Calculated properties

We ran hybrid DFT (HSE06) on selenium on the arsenic site next to a gallium monovacancy in zinc blende gallium monoarsenide (F-43m, no. 216) (charge 0, spin 1, about Cs symmetry, nucleus: As with 4 Ga at 2.45 to 2.48 Å, 4.09 Å from the atom with the most spin, mean of 2 alike) (remark: the ground state is unsure; the isotropic part lacks core polarization; in a test radical the isotropic part was over 25% off the all-electron value) and found that its isotropic ⁷⁵As hyperfine coupling a is 14.2 MHz and its axial ⁷⁵As hyperfine coupling b (A∥ = a + 2b) is 8.49 MHz.